DFT results

B-diniobium pentoxide, O-site S, occupying 8f with 2 Nb neighbours at an average 1.94 Å | hybrid DFT (HSE06) (remark: a further charge may be stable) | highest stable defect charge state 6 e | lower limit of the stable charge states 0.00 e
4H-carborundum, Cl interstitial | r2SCAN with HSE06 band edges (remark: a lower state may be missing) | highest stable defect charge state 1 e | lower limit of the stable charge states -1 e
zircon (ZrSiO4), Zr-site Al | r2SCAN with HSE06 band edges (remark: this method missed its lab check) | highest stable defect charge state 1 e | lower limit of the stable charge states -1 e
CuAu-ordered GaAlAs2 in P-4m2, Cl on As's site, an ordered alloy | hybrid DFT (HSE06) (remark: a further charge may be stable) | highest stable defect charge state 2 e | lower limit of the stable charge states 0.00 e
ordered In0.75Al0.25As in P-43m, no. 215, In-site Ni, ordered phase of the alloy | hybrid DFT (HSE06) (remark: this method missed its lab check) | highest stable defect charge state 0.00 e | lower limit of the stable charge states -1 e
trigonal Te in P3121, Sb on Te's site | DD-RSH-CAM (remark: this method missed its lab check) | highest stable defect charge state 0.00 e | lower limit of the stable charge states -1 e
β-gallium sesquioxide, Ga-site Pb, 4i Wyckoff site, 6 O neighbours, mean distance 2.00 Å | DD-RSH-CAM (remark: a further charge may be stable; this method missed its lab check) | highest stable defect charge state 1 e | lower limit of the stable charge states -1 e
alpha-gallium mononitride, Ga-site Pd | r2SCAN with HSE06 band edges | highest stable defect charge state 2 e
La_Mo in free-standing monolayer 2H-MoS2 | dielectric-dependent range-separated hybrid r2SCAN (remark: a further charge may be stable) | most positive thermodynamically stable charge 1 e | lower limit of the stable charge-state range -2 e
2H-tungsten(IV) selenide in P6_3/mmc, no. 194, Se-site F | hybrid DFT (HSE06) (remark: this method missed its lab check) | highest stable defect charge state 1 e
C in Fd-3m, H on C's site | DD-RSH-CAM (remark: this method missed its lab check) | highest stable defect charge state 1 e | lower limit of the stable charge states -2 e
wurtzite cadmium(II) selenide, Cu interstitial | hybrid DFT (HSE06) (remark: a lower state may be missing; this method missed its lab check) | highest stable defect charge state 1 e | lower limit of the stable charge states 0.00 e
zinc-blende Ge0.5Si0.5 in F-43m, no. 216, Ge-site Rh | hybrid DFT (HSE06) | highest stable defect charge state 1 e | lower limit of the stable charge states -1 e
zircon-type hafnium(IV) silicate, B interstitial | DD-RSH-CAM (remark: a lower state may be missing; this method missed its lab check) | highest stable defect charge state 3 e | lower limit of the stable charge states -3 e
Al7BN8 in Cm, no. 8, C interstitial, ordered phase of the alloy | r2SCAN with HSE06 band edges (remark: a lower state may be missing; a further charge may be stable) | highest stable defect charge state 4 e | lower limit of the stable charge states -2 e
disilicon dinitride oxide in Cmc2_1, no. 36, N-site H | hybrid DFT (HSE06) | highest stable defect charge state 2 e | lower limit of the stable charge states -2 e
zinc-blende indium monophosphide, In-site Ni | hybrid DFT (HSE06) (remark: this method missed its lab check) | highest stable defect charge state 0.00 e | lower limit of the stable charge states -1 e
B3 aluminum monophosphide, Al-site Sn | DD-RSH-CAM (remark: a further charge may be stable; this method missed its lab check) | highest stable defect charge state 1 e | lower limit of the stable charge states 0.00 e
rhombohedral barium metatitanate in R3m, no. 160, Ti-site Cu | DD-RSH-CAM (remark: a further charge may be stable; this method missed its lab check) | highest stable defect charge state 0.00 e | lower limit of the stable charge states -3 e
rutile TiO2 in P42/mnm, Ga on Ti's site | r2SCAN with HSE06 band edges (remark: a charge may not be stable; this method missed its lab check) | highest stable defect charge state 1 e
B-ditantalum pentoxide, O-site Si, 4e position, CN = 2 (Ta), average neighbour distance 1.91 Å | hybrid DFT (HSE06) (remark: a lower state may be missing; a further charge may be stable) | highest stable defect charge state 6 e
α-aluminum(III) oxide in R-3c, no. 167, Au interstitial | hybrid DFT (HSE06) (remark: a lower state may be missing; the carriers may be the host's own; a charge may not be stable; the guest may have taken a host atom's site; a further charge may be stable; this method missed its lab check) | highest stable defect charge state 5 e
hexagonal boron nitride, B-site In | hybrid DFT (HSE06) | highest stable defect charge state 1 e | lower limit of the stable charge states -2 e
tetragonal hafnium(IV) oxide, Hf-site Na | r2SCAN with HSE06 band edges (remark: a further charge may be stable) | highest stable defect charge state -1 e | lower limit of the stable charge states -3 e
rhombohedral diantimony tritelluride in R-3m, no. 166, F interstitial | r2SCAN+rVV10 with HSE06 band edges (remark: a lower state may be missing; this method missed its lab check) | highest stable defect charge state 0.00 e | lower limit of the stable charge states -1 e
α-SnO in P4/nmm, As on Sn's site | hybrid DFT (HSE06) (remark: this method missed its lab check) | highest stable defect charge state 1 e | lower limit of the stable charge states 0.00 e
2H-molybdenum(IV) telluride, Mo-site Ti | r2SCAN+rVV10 with HSE06 band edges (remark: a further charge may be stable; this method missed its lab check) | highest stable defect charge state 0.00 e | lower limit of the stable charge states -2 e
B3 aluminium arsenide, Si interstitial | DD-RSH-CAM (remark: a lower state may be missing; a charge may not be stable; the guest may have taken a host atom's site; this method missed its lab check) | highest stable defect charge state 4 e
YAl3N4 in Cm, Ta on Al's site, an ordered alloy, on the 2a site with 4 N neighbours at a mean 1.95 Å | DD-RSH-CAM | highest stable defect charge state 2 e
ferroelectric lithium metaniobate in R3c, no. 161, Nb-site Hf | r2SCAN with HSE06 band edges (remark: a further charge may be stable; this method missed its lab check) | highest stable defect charge state 3 e | lower limit of the stable charge states -1 e
A-type lanthanum sesquioxide, La-site Ru | DD-RSH-CAM (remark: a further charge may be stable; the carriers may be the host's own; a charge may not be stable) | highest stable defect charge state 5 e
ordered In0.125Al0.875N in Cm, no. 8, Na interstitial, ordered phase of the alloy | r2SCAN with HSE06 band edges (remark: a lower state may be missing) | highest stable defect charge state 1 e | lower limit of the stable charge states 0.00 e